r²SCAN shifted to the HSE06 gap gives CdIn2GeN4 (space group I-42m) a computed absorption onset relative to the band gap of 0.06 eV, a direct-transition absorption onset at α = 10 × 10⁴ cm⁻¹ of 2.38 eV, an α_dir(589 nm) of 8.5 per μm and a η_max of an ideal 0.5 μm thick solar cell (direct transitions only) of 31.1 %.

DFT (r2SCAN) predicts that Y6CS5 (space group C2/m) has a shear modulus G of 63.5 GPa, a Young's modulus (Y) of 157 GPa, a Poisson's ratio of 0.23, a volumetric mass density of 4.76 g/cm3, a bulk modulus of elasticity of 97.8 GPa and a universal anisotropy index (5G_V/GR + KV/KR − 6) of 0.67.

hybrid DFT (HSE06) predicts that AcAlSeO6 (space group P312) has a computed min. direct gap of 4.82 eV, a computed band gap in the presence of spin-orbit coupling of 4.50 eV and a computed SOC-corrected minimum direct gap of 4.72 eV.

DFT (r2SCAN) predicts that ordered Hf0.5Ti0.5As (space group P-6m2) has an atomic volume of 18.5 A^3/atom.

DFT (r2SCAN) gives Mn3NiPd4 intermetallic (space group Fmmm) a C44 of 96.0 GPa, a C55 of 50.0 GPa and a C66 of 98.2 GPa.

r²SCAN+rVV10 predicts that Gd2H2I3Cl (space group P3m1) has a mean atoms-in-molecules (AIM) basin volume for Gd of 16.5 Å^3, a mean atoms-in-molecules (AIM) basin volume for H of 8.1 Å^3, a mean atoms-in-molecules (AIM) basin volume for I of 40.8 Å^3 and a mean atoms-in-molecules (AIM) basin volume for Cl of 30.3 Å^3.

DFT (r2SCAN) gives Hf5GaSb3 (hafnium gallium antimonide) (space group P6_3/mcm) a minimum Hf–Ga interatomic distance of 2.72 Å, a nearest-neighbour Hf–Hf distance of 2.88 Å and a minimum Hf–Sb interatomic distance of 2.93 Å.

r²SCAN+rVV10 predicts that AgAuI2Cl2 (space group C2/c) has a Cl-site Vzz of 24.8 ×10²¹ V/m², an asymmetry parameter η of the Cl EFG tensor of 0.35, an abs(CQ) for Cl of 48.9 MHz and a highest-frequency Cl NQR line of 25.0 MHz.